DFT results

- breaking of the Ge-O bond in a cluster model of GeO<sub>2</sub>, GeCl(OH)<sub>2</sub>-OGeH<sub>3</sub>, by aqueous H<sub>2</sub>O<sub>2</sub> along a pathway that preserves the latter's O-O bond, 3 extra explicit H2O, [etchant] = 1 M, associative pathway: r2SCAN-D4/SMD//B3LYP-D4 (remark: this method missed its lab check) ΔG(separated reactants → reactant complex) at 25 °C 9.9 kJ mol⁻¹, ΔG at 25 °C from the separated reactants to the first transition state (Ge–O bond formation with hydrogen transfer) 25.6 kJ mol⁻¹, Gibbs energy change from the separated reactants to the first intermediate (adduct) at 25 °C 22.1 kJ mol⁻¹, G<sub>rel</sub> of the 2nd TS (H transfer, 25 °C, reference: reactants at infinite separation) 23.0 kJ mol⁻¹, Gibbs free energy of the second intermediate (adduct) relative to the separated reactants at 25 °C 22.5 kJ mol⁻¹, ΔG(TS3, Ge–O cleavage) vs. separated reactants at 25 °C 43.1 kJ mol⁻¹
- aqueous-phase scission of the germanium–silicon bond in GeHF<sub>2</sub>-SiH<sub>3</sub> (a molecular model for SiGe) by the HF<sub>2</sub>⁻ ion, 3 extra explicit H2O, [etchant] = 1 M, associative pathway: ωB97M-V/C-PCM//B3LYP-D4 (remark: this method missed its lab check) ΔG(separated reactants → reactant complex) at 25 °C 11.3 kJ mol⁻¹, Gibbs energy change from the separated reactants to the first intermediate (adduct) at 25 °C 9.8 kJ mol⁻¹, relative free energy ΔG of transition state 2 (Ge–F bond making accompanied by 2 H transfers) at 25 °C with the separated reactants taken as zero 75.8 kJ mol⁻¹, Gibbs free energy of the second intermediate (adduct) relative to the separated reactants at 25 °C 63.4 kJ mol⁻¹, TS3 free energy vs. free reactants (H transfer with Ge-Si bond rupture, 25 °C) 149.2 kJ mol⁻¹, ΔG of the product complex vs. separated reactants (25 °C) -29.0 kJ mol⁻¹
- rupture of the Si–O bond of SiF<sub>3</sub>-OB(OH)<sub>2</sub> (a molecular model of borosilicate glass) by the HF<sub>2</sub>⁻ anion in water, 3 extra explicit H2O, [etchant] = 1 M, associative pathway: ωB97M-V/SMD//B3LYP-D4 (remark: this method missed its lab check) ΔG(separated reactants → reactant complex) at 25 °C 16.3 kJ mol⁻¹, Gibbs energy change from the separated reactants to the first intermediate (adduct) at 25 °C -31.0 kJ mol⁻¹, Gibbs free energy of TS2 (Si–O bond formation with H transfer) relative to the separated reactants at 25 °C -11.7 kJ mol⁻¹, Gibbs free energy of the second intermediate (adduct) relative to the separated reactants at 25 °C -26.1 kJ mol⁻¹, ΔG(TS3, 2 H transfers) vs. separated reactants at 25 °C -20.4 kJ mol⁻¹, Gibbs free energy of the third intermediate (adduct) relative to the separated reactants at 25 °C -25.2 kJ mol⁻¹
- hydrolytic cleavage of the silicon–carbon bond of the low-k organosilicate model compound SiF<sub>3</sub>-CH<sub>3</sub> by H<sub>3</sub>O⁺ in aqueous acid, 6 extra explicit H2O, [etchant] = 1 M, associative pathway: ωB97M-V/SMD//B3LYP-D4 (remark: this method missed its lab check; probably too high, as the hydronium must stay beside the bond) ΔG(separated reactants → reactant complex) at 25 °C 29.6 kJ mol⁻¹, ΔG at 25 °C from the separated reactants to the first transition state (Si–O bond formation with hydrogen transfer) 56.3 kJ mol⁻¹, ΔG of the adduct intermediate with respect to the separate reactants at 25 °C 52.7 kJ mol⁻¹, ΔG‡(TS2) with respect to the separated reactants for Si–C scission with H transfer at 25 °C 156.8 kJ mol⁻¹, ΔG of the product complex vs. separated reactants (25 °C) -57.2 kJ mol⁻¹
- aqueous Hf(OH)<sub>2</sub>F-OHf(OH)<sub>3</sub> + H<sub>3</sub>PO<sub>4</sub> reaction (Hf–O cleavage, HfO<sub>2</sub> cluster model), 1 M etchant, 3 more waters treated explicitly, bond from the metal to the incoming group forms first: PBE0-D3(BJ)/SMD//B3LYP-D4 (remark: this method missed its lab check; includes the metal's uptake of water; the metal may hold too few waters; forms with a further bridge, which can be much lower, were left out) ΔG(separated reactants → reactant complex) at 25 °C -92.0 kJ mol⁻¹, activation free energy from the separated reactants to the first transition state (Hf–O bond formation) at 25 °C -66.2 kJ mol⁻¹, relative Gibbs energy of intermediate 1 (bond intact, new group other than H2O on the metal center, 25 °C, separated reactants = 0) -121.9 kJ mol⁻¹, ΔG(IM2) relative to isolated reactants (bond unbroken, new metal-bound group other than H₂O, T = 25 °C) -65.8 kJ mol⁻¹, ΔG(TS3, Hf–O cleavage) vs. separated reactants at 25 °C -55.1 kJ mol⁻¹, ΔG of the product complex vs. separated reactants (25 °C) -80.5 kJ mol⁻¹
- Si–H oxidation in SiH(SiH<sub>3</sub>)<sub>2</sub>–H (Si model cluster) by HO<sub>2</sub>⁻(aq), stepwise oxidation mechanism, 3 additional explicit waters, etchant concentration 1 mol/L: ωB97M-V/SMD//B3LYP-D4 (remark: this method missed its lab check) ΔG(separated reactants → reactant complex) at 25 °C 25.6 kJ mol⁻¹, activation free energy from the separated reactants to the first transition state (Si–O bond formation) at 25 °C 29.6 kJ mol⁻¹, ΔG of the adduct intermediate with respect to the separate reactants at 25 °C 19.8 kJ mol⁻¹, ΔG of the product complex vs. separated reactants (25 °C) -411.3 kJ mol⁻¹
- aqueous cleavage of the Si-N bond of Si(OSi(OH)3)(OH)2-NHSiH3 (a cluster model of nitride with silica on it) by HF with H3O⁺, with 3 extra water molecules treated explicitly, 1 mol L⁻¹ preassembled etchant, via an associative pathway: ωB97M-V/SMD//B3LYP-D4 (remark: this method missed its lab check) ΔG(separated reactants → reactant complex) at 25 °C 18.7 kJ mol⁻¹, activation free energy from the separated reactants to the first transition state (Si–F bond formation) at 25 °C 26.6 kJ mol⁻¹, ΔG of the adduct intermediate with respect to the separate reactants at 25 °C -20.2 kJ mol⁻¹, relative free energy of TS2 at 25 °C (Si-N cleavage, separated reactants taken as zero) -5.6 kJ mol⁻¹, ΔG of the product complex vs. separated reactants (25 °C) -72.8 kJ mol⁻¹
- aqueous reaction Si(NH<sub>2</sub>)<sub>3</sub>-NHSi(NH<sub>2</sub>)<sub>3</sub> + OH⁻ (Si–N scission, SiN_x cluster model), 3 extra explicit H2O, [etchant] = 1 M, associative pathway: PBE0-D3(BJ)/SMD//B3LYP-D4 (remark: this method missed its lab check) ΔG(separated reactants → reactant complex) at 25 °C 19.5 kJ mol⁻¹, activation free energy from the separated reactants to the first transition state (Si–O bond formation) at 25 °C 71.7 kJ mol⁻¹, Gibbs energy change from the separated reactants to the first intermediate (adduct) at 25 °C 42.5 kJ mol⁻¹, Gibbs free energy of the second intermediate (adduct) relative to the separated reactants at 25 °C 19.8 kJ mol⁻¹, free energy of the H-transfer transition state TS3 relative to the isolated reactants at 25 °C 55.0 kJ mol⁻¹, Gibbs free energy of the third intermediate (adduct) relative to the separated reactants at 25 °C 58.2 kJ mol⁻¹
- aqueous-phase scission of the yttrium–oxygen bond in Y(OH)<sub>2</sub>(H<sub>2</sub>O)-OY(OH)<sub>2</sub>(H<sub>2</sub>O) (a molecular model for Y<sub>2</sub>O<sub>3</sub>) by the OH⁻ ion, 3 additional explicit water molecules, 1 M etchant, hydrolysis: LC-ωPBE-D3(BJ)/SMD//B3LYP-D4 (remark: this method missed its lab check; includes the metal's uptake of water; the metal may hold too few waters; forms with a further bridge, which can be much lower, were left out) ΔG(separated reactants → reactant complex) at 25 °C -60.7 kJ mol⁻¹, ΔG(separated reactants → TS) at 25 °C for Y–O rupture -29.2 kJ mol⁻¹, ΔG of the product complex vs. separated reactants (25 °C) -34.1 kJ mol⁻¹
- oxidation of the SiGe model compound Si(GeH<sub>3</sub>)<sub>2</sub>(OH)–H at the Si–H bond with HO<sub>2</sub>⁻ in aqueous solution, stepwise oxidation mechanism, 3 additional explicit waters, etchant concentration 1 mol/L: r2SCAN-D4/SMD//B3LYP-D4 (remark: this method missed its lab check) ΔG(separated reactants → reactant complex) at 25 °C -19.5 kJ mol⁻¹, activation free energy from the separated reactants to the first transition state (Si–O bond formation) at 25 °C 18.1 kJ mol⁻¹, ΔG of the adduct intermediate with respect to the separate reactants at 25 °C -9.0 kJ mol⁻¹, ΔG(TS2) vs. separated reactants (O–H formation, Si–H and O–O scission, H transfer, 25 °C) 2.5 kJ mol⁻¹, ΔG of the product complex vs. separated reactants (25 °C) -442.0 kJ mol⁻¹
- Si–O bond scission by HF in water for the SiH(OH)<sub>2</sub>–OSiH<sub>3</sub> cluster model of hydrogen silsesquioxane (HSQ), 3 extra explicit H2O, [etchant] = 1 M, associative pathway: r2SCAN-D4/SMD//B3LYP-D4 (remark: this method missed its lab check) ΔG(separated reactants → reactant complex) at 25 °C 7.9 kJ mol⁻¹, ΔG at 25 °C from the separated reactants to the first transition state (Si–F bond formation with hydrogen transfer) 47.7 kJ mol⁻¹, Gibbs energy change from the separated reactants to the first intermediate (adduct) at 25 °C 32.4 kJ mol⁻¹, Gibbs free energy of the second intermediate (adduct) relative to the separated reactants at 25 °C 32.8 kJ mol⁻¹, ΔG of the product complex vs. separated reactants (25 °C) 7.9 kJ mol⁻¹
- aqueous cleavage of the Sn-O bond of Sn(OH)3-OZn(OH)(H2O)2 (a cluster model of an oxide of In, Ga, Zn or Sn, such as IGZO or ITO) by acid hydrolysis with H3O⁺, 3 additional explicit water molecules, 1 M etchant, hydrolysis: ωB97M-V/C-PCM//B3LYP-D4 (remark: this method missed its lab check; includes the metal's uptake of water; the metal may hold too few waters; forms with a further bridge, which can be much lower, were left out) ΔG(separated reactants → reactant complex) at 25 °C -128.9 kJ mol⁻¹, ΔG(separated reactants → TS) at 25 °C for Sn–O rupture -48.1 kJ mol⁻¹, ΔG of the product complex vs. separated reactants (25 °C) -88.4 kJ mol⁻¹
- SiF<sub>3</sub>–CH<sub>3</sub> + HF<sub>2</sub>⁻(aq) (Si–C cleavage, low-k SiCOH cluster model), 3 extra explicit H2O, [etchant] = 1 M, associative pathway: ωB97M-V/SMD//B3LYP-D4 (remark: this method missed its lab check) ΔG(separated reactants → reactant complex) at 25 °C 27.1 kJ mol⁻¹, activation free energy from the separated reactants to the first transition state (Si–F bond formation) at 25 °C 29.3 kJ mol⁻¹, Gibbs energy change from the separated reactants to the first intermediate (adduct) at 25 °C 7.7 kJ mol⁻¹, Gibbs free energy of TS2 (Si–F bond formation with H transfer) relative to the separated reactants at 25 °C 31.2 kJ mol⁻¹, Gibbs free energy of the second intermediate (adduct) relative to the separated reactants at 25 °C 29.8 kJ mol⁻¹, Gibbs energy of the third transition state relative to the separated reactants (Si-C breaks and 2 H transfers, 25 °C) 107.1 kJ/mol
- cleavage of the Zr–O bond of the zirconium silicate cluster model Zr(OH)<sub>3</sub>-OSi(OH)<sub>3</sub> by HF<sub>2</sub>⁻ in water, 1 M etchant, 3 more waters treated explicitly, bond from the metal to the incoming group forms first: ωB97M-V/C-PCM//B3LYP-D4 (remark: this method missed its lab check; includes the metal's uptake of water; the metal may hold too few waters; forms with a further bridge, which can be much lower, were left out) ΔG(separated reactants → reactant complex) at 25 °C -65.1 kJ mol⁻¹, activation free energy from the separated reactants to the first transition state (Zr–F bond formation) at 25 °C -35.4 kJ mol⁻¹, relative Gibbs energy of intermediate 1 (bond intact, new group other than H2O on the metal center, 25 °C, separated reactants = 0) -112.4 kJ mol⁻¹, Gibbs energy of the Zr–F bond-forming transition state (TS2) at 25 °C measured from the reactants at infinite separation -56.6 kJ mol⁻¹, ΔG(IM2) relative to isolated reactants (bond unbroken, new metal-bound group other than H₂O, T = 25 °C) -140.4 kJ mol⁻¹, ΔG(TS3, 2 H transfers) vs. separated reactants at 25 °C -98.4 kJ mol⁻¹
- attack of aqueous HF that severs the Zn–O bond of Zn(OH)(H<sub>2</sub>O)<sub>2</sub>–OIn(OH)<sub>2</sub>(H<sub>2</sub>O) (a molecular model of indium, gallium, zinc or tin oxides such as IGZO or ITO), 1 M etchant, 3 more waters treated explicitly, bond from the metal to the incoming group forms first: LC-ωPBE-D3(BJ)/SMD//B3LYP-D4 (remark: this method missed its lab check; includes the metal's uptake of water; the metal may hold too few waters; forms with a further bridge, which can be much lower, were left out) ΔG(separated reactants → reactant complex) at 25 °C -22.0 kJ mol⁻¹, activation free energy from the separated reactants to the first transition state (Zn–F bond formation) at 25 °C -9.8 kJ mol⁻¹, Gibbs free energy change from the separated reactants to the bond-intact intermediate bearing a new non-water ligand on the metal center at 25 °C -35.2 kJ mol⁻¹, relative free energy of TS2 at 25 °C (Zn-O cleavage, separated reactants taken as zero) -1.9 kJ mol⁻¹, ΔG of the product complex vs. separated reactants (25 °C) -16.1 kJ mol⁻¹
- Si-H bond cleavage in SiH(SiH<sub>3</sub>)<sub>2</sub>-H (Si cluster model) by aqueous HF, 3 extra explicit H2O, [etchant] = 1 M, associative pathway: r2SCAN-D4/SMD//B3LYP-D4 (remark: this method missed its lab check) ΔG(separated reactants → reactant complex) at 25 °C 29.1 kJ mol⁻¹, G<sub>rel</sub> of the 1st TS (Si–F formation with 2-fold H transfer, 25 °C, separated reactants as reference) 80.8 kJ mol⁻¹, ΔG of the adduct intermediate with respect to the separate reactants at 25 °C 81.2 kJ mol⁻¹, ΔG of the product complex vs. separated reactants (25 °C) -22.5 kJ mol⁻¹
- H<sub>3</sub>O⁺-assisted Si–O bond cleavage by HF in the low-k organosilicate cluster model Si(CH<sub>3</sub>)(OH)<sub>2</sub>-OH in aqueous solution, with 3 extra water molecules treated explicitly, 1 mol L⁻¹ preassembled etchant, via an associative pathway: ωB97M-V/C-PCM//B3LYP-D4 (remark: this method missed its lab check) ΔG(separated reactants → reactant complex) at 25 °C 21.1 kJ mol⁻¹, G<sub>rel</sub> of the 1st TS (Si–F formation with 3-fold H transfer, 25 °C, separated reactants as reference) 68.6 kJ mol⁻¹, Gibbs energy change from the separated reactants to the first intermediate (adduct) at 25 °C 20.1 kJ mol⁻¹, Gibbs free energy of the second intermediate (adduct) relative to the separated reactants at 25 °C 19.5 kJ mol⁻¹, ΔG of the product complex vs. separated reactants (25 °C) -11.5 kJ mol⁻¹
- the aqueous oxidation of the Ge-Ge bond of Ge(GeH3)3-GeH3 (a cluster model of germanium) by HO2⁻, 3 further explicit waters, etchant at 1 mol/L, multistep oxidation: r2SCAN-D4/SMD//B3LYP-D4 (remark: this method missed its lab check) ΔG(separated reactants → reactant complex) at 25 °C 16.8 kJ mol⁻¹, ΔG(intermediate) vs. separated reactants (bond broken, site left vacant, 25 °C) 67.6 kJ mol⁻¹, Gibbs energy of the second transition state relative to the separated reactants (Ge-O forms and O-O breaks, 25 °C) 79.3 kJ/mol, ΔG of the product complex vs. separated reactants (25 °C) -310.2 kJ mol⁻¹
- aqueous cleavage of the Si-O bond of Si((CH2)3NH2)(OH)2-OSiH3 (a cluster model of a low-k film or a silane's monolayer) by water, pure water, 3 explicit water molecules added, via the associative pathway: LC-ωPBE-D3(BJ)/SMD//B3LYP-D4 (remark: this method missed its lab check) ΔG(separated reactants → reactant complex) at 25 °C 6.9 kJ mol⁻¹, activation free energy from the separated reactants to the first transition state (Si–O bond formation) at 25 °C 70.5 kJ mol⁻¹, Gibbs energy change from the separated reactants to the first intermediate (adduct) at 25 °C 66.6 kJ mol⁻¹, Gibbs free energy of the second intermediate (adduct) relative to the separated reactants at 25 °C 52.8 kJ mol⁻¹, ΔG(TS3, Si–O cleavage) vs. separated reactants at 25 °C 64.5 kJ mol⁻¹, ΔG of the product complex vs. separated reactants (25 °C) 14.3 kJ mol⁻¹
- the aqueous cleavage of the Ge-Ge bond of GeH2(GeH3)-GeH3 (a cluster model of germanium) by HF2⁻ with NH4⁺, 3 further explicit waters, etchant at 1 mol/L, its parts already together, direct path with no adduct: ωB97M-V/C-PCM//B3LYP-D4 (remark: this method missed its lab check) ΔG(separated reactants → reactant complex) at 25 °C 43.6 kJ mol⁻¹, Gibbs energy of the first intermediate relative to the separated reactants (with the bond broken and a new group on the center, 25 °C) 156.9 kJ/mol, Gibbs energy of the 2nd intermediate with respect to the infinitely separated reactants at 25 °C (bond ruptured, new group attached to the centre) 164.6 kJ mol⁻¹, ΔG of the product complex vs. separated reactants (25 °C) 47.4 kJ mol⁻¹
- the aqueous cleavage of the Si-N bond of Si(NH2)2F-NHSiH3 (a cluster model of silicon nitride) by HO2⁻ (keeping its O-O bond), 3 further explicit waters, etchant at 1 mol/L, associative path: r2SCAN-D4/SMD//B3LYP-D4 (remark: this method missed its lab check) ΔG(separated reactants → reactant complex) at 25 °C 7.5 kJ mol⁻¹, activation free energy from the separated reactants to the first transition state (Si–O bond formation) at 25 °C 25.5 kJ mol⁻¹, Gibbs energy change from the separated reactants to the first intermediate (adduct) at 25 °C -12.7 kJ mol⁻¹, Gibbs free energy of the second intermediate (adduct) relative to the separated reactants at 25 °C 18.8 kJ mol⁻¹, ΔG(TS3, Si–N cleavage) vs. separated reactants at 25 °C 30.3 kJ mol⁻¹, ΔG of the product complex vs. separated reactants (25 °C) -30.1 kJ mol⁻¹
- aqueous cleavage of the Sb-O bond of Sb(OH)2-OSb(OH)2 (a cluster model of the native oxide of a III-V compound of Sb) by HF2⁻, 3 extra explicit H2O, [etchant] = 1 M, associative pathway: ωB97M-V/SMD//B3LYP-D4 (remark: this method missed its lab check) ΔG(separated reactants → reactant complex) at 25 °C 13.8 kJ mol⁻¹, ΔG at 25 °C from the separated reactants to the first transition state (Sb–F bond formation with hydrogen transfer) 31.1 kJ mol⁻¹, Gibbs energy change from the separated reactants to the first intermediate (adduct) at 25 °C 22.2 kJ mol⁻¹, ΔG(TS2, 2 H transfers) vs. separated reactants at 25 °C 34.5 kJ mol⁻¹, Gibbs free energy of the second intermediate (adduct) relative to the separated reactants at 25 °C 18.0 kJ mol⁻¹, ΔG of the product complex vs. separated reactants (25 °C) -6.7 kJ mol⁻¹
- Si–H bond-breaking reaction between the F⁻ anion and SiF<sub>3</sub>-H with water as solvent, 3 extra explicit H2O, [etchant] = 1 M, associative pathway: PBE0-D3(BJ)/SMD//B3LYP-D4 (remark: this method missed its lab check) ΔG(separated reactants → reactant complex) at 25 °C 31.3 kJ mol⁻¹, Gibbs energy change from the separated reactants to the first intermediate (adduct) at 25 °C -27.7 kJ mol⁻¹, Gibbs energy of the Si–O bond-forming transition state (TS2) at 25 °C measured from the reactants at infinite separation -8.3 kJ mol⁻¹, Gibbs free energy of the second intermediate (adduct) relative to the separated reactants at 25 °C -12.4 kJ mol⁻¹, Gibbs energy of the third transition state relative to the separated reactants (Si-H breaks and 3 H transfers, 25 °C) 38.5 kJ/mol, ΔG of the product complex vs. separated reactants (25 °C) -107.7 kJ mol⁻¹
- F⁻-induced Si–O bond scission in the SiO<sub>2</sub> model cluster Si(OH)F<sub>2</sub>-OSiH<sub>3</sub> in water, 6 extra explicit H2O, [etchant] = 1 M, associative pathway: LC-ωPBE-D3(BJ)/SMD//B3LYP-D4 (remark: this method missed its lab check) ΔG(separated reactants → reactant complex) at 25 °C 7.6 kJ mol⁻¹, Gibbs energy change from the separated reactants to the first intermediate (adduct) at 25 °C -12.2 kJ mol⁻¹, Gibbs energy of the Si–O bond-forming transition state (TS2) at 25 °C measured from the reactants at infinite separation 14.0 kJ mol⁻¹, Gibbs free energy of the second intermediate (adduct) relative to the separated reactants at 25 °C 2.2 kJ mol⁻¹, Gibbs free energy of the third intermediate (adduct) relative to the separated reactants at 25 °C 33.3 kJ mol⁻¹, Gibbs free energy change from the separated reactants to the fourth intermediate (an adduct) at 25 °C 18.4 kJ mol⁻¹